DFT results

crystal, space group, system, theory, remark, result
GaN, -, "Mn–vacancy complex (MnGa–VN), lowest-energy configuration for each charge state", DFT (r2SCAN), not checked against measurements, "V_rel (q = +1, EF = VBM) -1.1 Å3; trace of the relaxation volume tensor for q = +1, EF at the CBM 4.7 Å3; biaxial strain coefficient of the formation energy ((001) plane, tensile strain positive) in charge state +1, Fermi energy at the valence-band maximum -79 meV/%; dE_f/dε for uniaxial stress ∥ [100] (ε > 0 in tension, q = +1, EF = E_VBM, min. over orientations) -35 meV/%; max ∂E_form/∂ε for [100] uniaxial stress, tension positive, maximum taken over orientations, charge state q = +1, εF = VBM -23 meV/%"
wurtzite ZnO, P63mc, "Ag on Zn's site next to S on O's site, in its lowest form at each charge", DFT (r2SCAN), not checked against measurements, "V_rel (q = +3, EF = VBM) 28.8 Å3; trace of the relaxation volume tensor for q = +3, EF at the CBM 33.8 Å3; biaxial strain coefficient of the formation energy ((001) plane, tensile strain positive) in charge state +3, Fermi energy at the valence-band maximum -348 meV/%; dE_f/dε for uniaxial stress ∥ [100] (ε > 0 in tension, q = +3, EF = E_VBM, min. over orientations) -110 meV/%; max ∂E_form/∂ε for [100] uniaxial stress, tension positive, maximum taken over orientations, charge state q = +3, εF = VBM -73 meV/%"